First-principles data

MgZr5ScSn (Amm2) by r2SCAN => transverse acoustic velocity vT in polycrystalline form 2.702 km/s, ΘD (elastic) 317.9 K
La5YBi2Te4 (C2, monoclinic) by r2SCAN => transverse acoustic velocity vT in polycrystalline form 2.029 km/s, ΘD (elastic) 207.2 K
NiAgAl3 (R3m, rhombohedral), (11-20) surface, 8.5 Å film by HSE12s => DOS within ~0.2 eV of EF 0.346 states/eV per atom
TaRhCu4 (F-43m, cubic), Pt-on-Rh substitution, 1 in 4 by r²SCAN-L => DOS within ~0.4 eV of EF 0.418 states/eV per atom
AcCuTeO6 (P312, trigonal), (11-20) surface, 7.8 Å film by r²SCAN+D3(BJ) => net magnetic moment μ 0.07 μB per atom
Ti6Al2C (Fm-3m, cubic), (111) surface, 14.1 Å film by PBEsol => theoretical E_gap 0.00 eV
CuIn3P2S2 (P-4m2, tetragonal), Cl-on-S substitution, 1 in 8 by HSE06 (remark: doubtful: it includes the strain energy of another functional's geometry) => ΔE_sub 0.87 eV
niobium gallium carbide MAX phase (P6_3/mmc, hexagonal), Mo-on-Nb substitution, 1 in 16 by PBEsol => DOS within ~0.4 eV of EF 0.404 states/eV per atom
CoZnSb (F-43m, cubic), P-on-Sb substitution, 1 in 8 by PBEsol => ΔE_sub -0.22 eV
Fe5Co7Pt2 (C2/m, monoclinic), neutral Co-on-Fe antisite (next to 8 Co), 28-atom cell, from the pure elements by MS1 (remark: doubtful: it includes the strain energy of another functional's geometry) => formation energy E_f 0.28 eV
Sc7CoCl12 (R-3, rhombohedral), Zr-on-Sc substitution (next to 5 Cl and 1 Co), 1 in 14 by PBEsol => ΔE_sub 0.78 eV
Ge9Si5 (Cm, monoclinic) by HSE06 => theoretical widest DOS gap near the Fermi level EF 1.018 eV, theoretical HOMO-LUMO gap 1.018 eV
osmium ditelluride (OsTe2), (010) surface slab, about 13 Å thick, with S for the outermost Te by optB88-vdW => E_vac − EF 4.89 eV
Mg3Nb6O11 (P-3m1, trigonal), P-on-O substitution (next to 1 Mg and 3 Nb), 1 in 22 by SevenNet-0 (machine-learned potential) => ΔE_sub 4.90 eV
TiTa2V3C3 (P3m1, trigonal) by PET-MAD-S 1.6 (machine-learned potential) => GH 73.75 GPa, E_Hill 197.5 GPa, second-order elastic constant C11 401.1 GPa, second-order elastic constant C12 93.23 GPa, second-order elastic constant C13 107.5 GPa, second-order elastic constant C33 417.6 GPa
MnFeCoNi (P3m1) by MEAM (force field) => bulk modulus B 180 GPa
antiperovskite Sr3GeO (Pnma, orthorhombic) by PBEsol => heat of formation -1.48 eV/atom
Ni6CoPt (P-6m2, hexagonal) by r2SCAN => net magnetic moment μ 0.86 μB per atom
C40 tantalum disilicide, La-on-Ta substitution, 1 in 18 by PBEsol => DOS within ~0.4 eV of EF 0.299 states/eV per atom
Bi8S9O3 (P1) by HSE06 => theoretical E_gap 1.99 eV
ferrous tantalate (FeTa2O6) (C2/m, monoclinic) by MS-PBEl => theoretical HOMO-LUMO gap 1.065 eV
MnCoPt2Ni2 (P2/m), (110) surface, 13.7 Å film by r²SCAN+rVV10 (remark: doubtful: it includes the strain energy of another functional's geometry) => surface formation energy 2.41 J/m²
ScCoNiGe2 (I-4m2, tetragonal), neutral C interstitial defect, 25-atom cell, from the pure elements by PBEsol => formation energy E_f 2.05 eV
FeIn2S4 (I-42m), (101) surface, 14.8 Å film by PBEsol => net magnetic moment μ 0.57 μB per atom
Rb2NaRhF6 (Fm-3m, cubic), (110) surface, 12.0 Å film by HISS => CBM depth below vacuum 2.28 eV
Ti2CuAlPt (Amm2, orthorhombic) by PET-OMat-S (machine-learned potential) => atomic volume 14.9 Å3/atom
Ba2CN2Br2 (C2/m, monoclinic) by PET-MAD-S 1.6 (machine-learned potential) => atomic volume 26.8 Å3/atom
Ta2Ge (I4/mcm, tetragonal), (101) surface, 10.0 Å film by PBEsol => E_vac − EF 4.10 eV
HgZn2S3 (Fdd2, orthorhombic) by MACE-MPA-0+D3(BJ) (machine-learned potential) => heat of formation -0.64 eV/atom
Zn4SSeTe2 (P-4m2, tetragonal) by vdW-DF3-opt1 => theoretical E_gap 0.82 eV
RbK2P (Fm-3m, cubic), (110) surface, 16.8 Å film by PET-MAD-S 1.6 (machine-learned potential) => surface formation energy 0.28 J/m²
AuSn3Sb (P2_1/c, monoclinic), (001) surface, 11.9 Å film by r2SCAN => surface formation energy 0.40 J/m²